Computed values

| formula | space group | case | method | remark | result |
|---|---|---|---|---|---|
| (001) B20 RuGe surface | - | film 7.3 angstroms in thickness | TPSS | doubtful: it includes the strain energy of another functional's geometry | surface energy per unit area 1.9 J/m² |
| cubic ordered KI0.25Cl0.75 | Pm-3m | neutral oxygen interstitial, cell size N_atoms = 32 | DFT-r2SCAN | - | largest atomic shift in the host crystal 0.573 Å |